Task: estimate the PBEsol result for TiO2:Pb,Ta (α-PbO2 type, 1 Pb_Ti + 2 Ta_Ti per 16 f.u.) (most stable configuration found, fully relaxed cell) (remark: the same calculation in r2SCAN+rVV10 missed its lab check; the rutile cell can't hold a distortion that may lower it; the α-PbO2-type cell is partly reconstructed; these methods wrongly put other TiO2 phases below rutile; the α-PbO2-type cell's phonons weren't tested).
Answer: energy relative to the rutile phase -51.3 meV per formula unit

Q: What does PBEsol give for an anatase cell of 16 TiO2 units with lead replacing 1 of the titanium atoms and 2 H in the interstices (most stable configuration found, fully relaxed cell) (remark: the same calculation in r2SCAN+rVV10 missed its lab check; the rutile cell can't hold a distortion that may lower it; these methods wrongly put other TiO2 phases below rutile)?
A: The energy relative to the rutile phase is -68.7 meV per formula unit.

Q: What does HSE06 on r2SCAN+rVV10 geometries give for defective anatase TiO2 (16 f.u. cell, 4 Ti → Sb, 1 Ti vacancy) (most stable configuration found, fully relaxed cell) (remark: the same calculation in r2SCAN+rVV10 missed its lab check; the rutile cell can't hold a distortion that may lower it; these methods wrongly put other TiO2 phases below rutile)?
A: The energy relative to the rutile phase is 30.2 meV per formula unit.

Task: estimate the PBEsol result for α-PbO2-type TiO2 with 1 Er for Ti and 1 Ta for Ti in 16 formula units (lowest arrangement found, stress-free) (remark: the same calculation in r2SCAN+rVV10 missed its lab check; the rutile cell can't hold a distortion that may lower it; these methods wrongly put other TiO2 phases below rutile; the α-PbO2-type cell's phonons weren't tested).
Answer: energy relative to the rutile phase -42.1 meV per formula unit